Simulation summary

compound	symmetry	theory	real part ε1 of the complex permittivity for 633 nm light	imaginary part of the dielectric function at 633 nm
Ba₂AuGe	Cmcm, no. 63	r2SCAN	0.45	8.7
Nb12InSb3	Pmmm	r2SCAN	2.6	27
LaCu₂Zn	R3m, no. 160	r2SCAN	-11	14
RuRh₂Pd₂	P-3m1, no. 164	r2SCAN	-31	28
Ag₂In₄Ga	C2/m, no. 12	r2SCAN	-30	22
SrNi₆Ge₄	P-6m2, no. 187	r2SCAN	-3.2	19
Y₂AuSi	Amm2, no. 38	r2SCAN	3.4	20
Cu3Ag	C2/m	r2SCAN	-10	6.1
Nb2RhSi2	P4/mbm	r2SCAN	4.5	27
LaPdAl5	P4/mmm	r2SCAN	2.5	23
Y₃Mg₃PdAu₂	P-62m, no. 189	r2SCAN	-7.8	19
FeNbTe₂	P2₁/c, no. 14	r2SCAN+rVV10	9.7	13
LaIrPtGa₅	Imm2, no. 44	r2SCAN	-2.3	22
Sc₂PtSi	P2₁/m, no. 11	r2SCAN	-0.86	20
Sc4Hf3ZrN8	R-3m	r2SCAN	-5.2	0.87
La₂MgPt₃Al₄	P-4m2, no. 115	r2SCAN	-5.2	13
CaAu₄Zn₂	I4/mmm, no. 139	r2SCAN	-17	23
AgTa₄Se₆S₂	C2/m, no. 12	r2SCAN+rVV10	9.8	3.6
Sr₃Cu₂P₄	C2/m, no. 12	r2SCAN	7.1	9.5
Mg₂NiCuGa₄	Amm2, no. 38	r2SCAN	-2.1	25
Y3IrPd2In3	P-62m	r2SCAN	0.38	13
SrPdGe₂	Cmcm, no. 63	r2SCAN	-2.3	10
Ca₂PdCu₃Sn₄	P-4m2, no. 115	r2SCAN	-10	9.5
Fe₂Co₂Pt₃	Cmmm, no. 65	r2SCAN	-4.7	31
Rb	I4/mmm, no. 139	r2SCAN	-2.5	0.45
Sr₂CaLaIr	P4/mmm, no. 123	r2SCAN	-1.6	11
Fe₂B₇	Pbam, no. 55	r2SCAN	7.7	19
Ta₂GaAl	Cmcm, no. 63	r2SCAN	4.1	24
Lu₅Ni₁₉B₆	P6/mmm, no. 191	r2SCAN	-6.6	22
Ba₂ZnBi₅	I4mm, no. 107	r2SCAN+rVV10	-12	12
Rh6BSb2	C2/m	r2SCAN	-6.3	39
Ca₂MgPd₄Ge₃	P-4m2, no. 115	r2SCAN	-9.3	10